Calculated properties

At the r2SCAN-D4//ωB97X-D3(BJ) level, the ReBr₃⁺ + Br + 2e⁻ channel in electron ionization of gaseous ReBr₄ (remark: not checked against measurements) shows a 0 K thermochemical threshold energy of 10.71 eV.
At the RPBE on rescaled r2SCAN geometries level, a free-standing 0.37 nm thick (111) film of TiN (Fm-3m) (3 atomic layers, both faces Ti-terminated) (remark: not checked against measurements) shows a formation energy per atom relative to the bulk compound at 0 K (chemical potential of excess atoms taken from titanium metal) of 0.532 eV/atom and a surface energy per nominal area at 0 K (excess atoms referenced to Ti metal) of 1.62 J/m2.
At the B3LYP-D4/C-PCM with 12 explicit outer waters level, [Hf(C₂H₆O₇P₂)(H₂O)₆]2+ in water (square antiprismatic, singlet, ligand bound by 2 phosphoryl O, protonated at alcohol O and phosphoryl O ×2; ligand, in any protonation state: 1-hydroxyethane-1,1-diphosphonate) shows an average bond distance between Hf and the phosphoryl O of the ligand of 2.132 Å, a mean Hf–O(H2O) bond length of 2.249 Å, a number of hydrogen bonds donated to outer-sphere water molecules of 11 and a number of hydrogen bonds donated to the solute by outer-shell water molecules of 4.
According to DFT-PBEsol, Al substituting for Cu at the metastable form of the coincidence interface of Al-terminated θ-CuAl2(001) with Ta-terminated WC-type TaN(0001) (one antisite atom per 1.08 nm², matched at 3:15 surface cells, rotated by 15°, TaN strained by 0.1% and -3.7%) (remark: not checked against measurements; an idealized interface, with no sites tried inside the TaN; the clean interface may be only metastable) has a segregation energy at the most stable site, relative to a substitutional site in bulk CuAl₂ (negative = favorable segregation) of -1.06 eV.
At the DFT-PBEsol level, substitutional cobalt (Co_{Ru}) in Ru shows an on-site magnetic moment of the solute of 0.0 μ_B and a total magnetization change on defect formation of 0.0 μ_B.
According to PBE0-D3(BJ), the gas-phase reaction Si(SiH3)(OMe)3 → Si(SiH3)(OMe)2 + OMe has a Si-O bond distance to the departing ligand in the reactant complex of 1.641 Å, a sum of Wiberg-Mayer bond orders to the leaving ligand of 0.75, a reciprocal of the compliance constant of the bond that breaks of 449 N/m and an electronic dissociation energy to unrelaxed fragments of 485 kJ/mol.
At the DLPNO-CCSD(T)/CBS//B3LYP-D4 plus ωB97M-V/SMD solvation with no outer waters and a literature proton hydration energy level, the formation of [GeF₃(OH)₃]²⁻ and H⁺ from [GeF₃(OH)₂]⁻ and H₂O in water (remark: the same calculation in ωB97M-V/SMD missed its lab check; the method's mean absolute error on like measurements is 4.4 log units) shows a pK_a at 25 °C of 16.8.
At the HSE06 (partly with r2SCAN force constants) + T-matrix and Boltzmann transport level, substitutional scandium (Sc_{Si}) in Si (charge +1, Sc relaxed off the site, no free-carrier scattering) (remark: the same calculation in r2SCAN missed its lab check on dopants that give free carriers; rough, as it's largely extrapolated to long waves; rough, as its electronic state depends on the k-points; rough, as it relaxed to another structure than r2SCAN's; that move may be an artifact of one k-point; rough, as its distortion may be an artifact of one k-point) shows a κph (T = 300 K, n_def = 1 × 10²¹ cm⁻³) of 16.5 W/mK.
According to ωB97X-D3(BJ), the TS of the protolysis AlH(CH₃)₂(g) + HCl(g) → AlH(CH₃)Cl(g) + CH₄(g) (singlet path) has an imaginary frequency ν‡ (absolute value) of 646 cm⁻¹ and a net Hirshfeld charge on the first reactant moiety of -0.05 e.
At the optB88-vdW//rev-vdW-DF2 level, the reaction SiHBr2* → SiBr2* + H* on Si-terminated tetragonal WSi2(112) (remark: the same calculation in rev-vdW-DF2 missed its lab check) shows an Ea from the adsorbed reactant of 0.57 eV.
At the transition-state theory on r2SCAN+rVV10 level, the reaction CoCp(CO)2 → Co(C5H5)(CO)* + CO (CoCp(CO)2 = dicarbonyl(cyclopentadienyl)cobalt) on Cu₂O(100) with a bridging OH density of 5.6 nm⁻², as a model of the native oxide on Cu (1.43 nm² cell, gas at 10 Pa) (remark: not checked against measurements; a structure isn't fully relaxed) shows an Ea for desorption of the gaseous product (Arrhenius, 250 °C) of 0.65 eV, a lg(A/s⁻¹), desorption of the gaseous product, T = 250 °C of 15.4 and a log10 k in s⁻¹ for the product desorption step at 250 °C of 9.2.
At the LAK on r2SCAN geometries level, an O atom (bonded to 1 Ga and 2 Zn; 3.04 Å from the defect) at an O vacancy holding one H (charge -1; as H on metal; the missing O was bonded to 2 Ga and 1 Zn; nearest metals Zn at 1.2 Å, Ga at 1.8 Å, Ga at 2.2 Å, Zn at 3.1 Å and Zn at 3.6 Å) in amorphous In-Ga-Zn-O (In:Ga:Zn = 1:3:2) (remark: such values missed their lab check; a learned potential made the glass; metals trap two of the electrons, and in HSE06 such forms are almost never as stable as charge +1; includes a lasting rearrangement of the glass) shows a ¹⁷O C_Q of 3.93 MHz.
According to DFT-HSE06, copper in an interstitial position (Cuᵢ) in α-Al₂O₃ (charge +2, spin 1/2, about Ci symmetry, nucleus: Al with 6 O at 1.82 to 2.07 Å, 3.7 Å from the atom with the most spin, mean of 4 alike) (remark: the isotropic part lacks core polarization) has a smallest-magnitude principal value of the ²⁷Al hyperfine tensor of 1.04 MHz, a principal ²⁷Al hyperfine coupling of second-largest magnitude of 1.18 MHz and a largest-magnitude principal value of the ²⁷Al hyperfine tensor of 3.30 MHz.
According to ωB97X-D3(BJ), gaseous PbI3 (name: lead triiodide) has a Hirshfeld atomic charge of Pb of 0.35 e, a net charge on each I atom from Hirshfeld population analysis of -0.12 e, a Hirshfeld spin on Pb of 0.30 and a spin population (Hirshfeld) of each iodine atom of 0.23.
According to ωB97X-D3(BJ), gaseous Ir(Me-amd)2⁺ (singlet, cation of: bis(N,N'-dimethylacetamidinato)iridium) (remark: a ground state's spin is unsure) has a Hirshfeld atomic charge of Ir of 0.29 e and a Hirshfeld charge on each N,N'-dimethylacetamidinato ligand of 0.36 e.
At the r2SCAN+rVV10//rev-vdW-DF2 level, the TiSi₂(131) surface step CH₃N(ad) → CH₃(ad) + N(ad) (Strukturbericht C54, Si/Ti-terminated, cell edges a < b < c) (remark: not checked against measurements) shows a reaction energy relative to isolated adsorbed species, without coadsorbate interactions of -0.32 eV.
According to ωB97M-V//ωB97X-D3(BJ), the gas-phase dissociative ionization e⁻ + GaMe(dmae) → GaMe⁺ + dmae + 2 e⁻ (dmae: 2-dimethylaminoethoxo) (remark: not checked against measurements) has a 0 K thermochemical threshold energy of 10.57 eV.
At the B2GP-PLYP-D3(BJ)//ωB97X-D3(BJ) level, the PbF₃⁺ + F + 2e⁻ channel in electron ionization of gaseous PbF₄ (remark: not checked against measurements) shows a 0 K thermochemical threshold energy of 13.88 eV.
At the rev-vdW-DF2 level, CH₃CHNHCH₃ adsorbed on the Co/Si-terminated CoSi₂(110) surface shows a d(C_ads–Si_surf), shortest of 1.96 Å, a d(N_ads–Si_surf), shortest of 1.99 Å, a length of the C–C bond in the adsorbed state of 1.52 Å and a max. C-N bond length (adsorbate) of 1.50 Å.
At the LAK ΔSCF on r2SCAN geometries level, an In atom (with a share of the trapped electrons; neighbours O at 2.05, 2.21, 2.23, 2.26 and 2.39 Å; nearest metal In at 2.83 Å; 3.67 Å from the defect) at interstitial H (charge -1; as a hydroxyl; nearest metals Ga at 2.5 Å, In at 2.7 Å, Zn at 3.0 Å, In at 3.4 Å and In at 3.5 Å) in amorphous phase of InGaZnO₄ (270 K/ps quench) (remark: not checked against measurements; a learned potential made the glass; it may ionize in a larger cell; metals trap two of the electrons, and in HSE06 such forms are almost never as stable as charge +1; without the cell's charged background, about 0.2 eV higher per unit of positive charge) shows an In 3d BE shift vs. mean In BE of the defect-free film of -0.67 eV.
At the r2SCAN+rVV10 level, a single Ru adatom on Mo(110) under 1.5% of biaxial tension (remark: this method missed its lab check on metal adatoms) shows an adatom adsorption energy, E_ads = E(slab+atom) − E(slab) − E(atom) of -6.248 eV.
At the HSE06 ΔSCF on r2SCAN+rVV10 geometries level, a C atom (in C6H6N; bonded to H and 2 C; C-C 1.38 to 1.40 Å; one of 2 alike) of the adsorbed product of the step OH* + aniline → NHPh* + H2O on hydroxylated bixbyite Y2O3(111), with 3.1 bridging OH per nm² (coverage 0.52 per nm²) (remark: not checked against measurements; the product may have lower forms) shows a core-level C 1s binding-energy shift (relative to C bonded to H and 2 C in gaseous aniline, 1.39 and 1.40 Å from its heavy neighbours) of -0.85 eV.
According to DFT-r2SCAN, Cl at the coincidence interface between Rh(111) and bcc Ta(110) (one solute atom per 0.75 nm², matched at 6:5 surface cells, rotated by 19.5°, Ta strained by -0.4% and -2.4%) (remark: not checked against measurements; an idealized interface, with no sites tried inside the Ta; the host has moments that may be an artifact; the conductor would break within itself first) has a ΔE_seg^s, bulk Rh substitutional site → Rh fracture surface (negative if segregation is favored) of -4.97 eV.
According to HSE06 on r2SCAN geometries, an O atom (bonded to 3 Ga and 1 Zn; to 2 Ga and 1 Zn without the defect; 3.66 Å from the defect) at an O vacancy holding two H (charge +2; as one H on metal and a hydroxyl; the missing O was bonded to 2 Ga and 2 Zn; nearest metals Ga at 1.8 Å, Zn at 2.6 Å, Zn at 2.9 Å, Ga at 3.0 Å and Zn at 3.1 Å) in amorphous Ga-Zn mixed oxide with a molar Ga-to-Zn ratio of 1:1 (remark: such values missed their lab check; a learned potential made the glass) has a ¹⁷O C_Q of -4.35 MHz.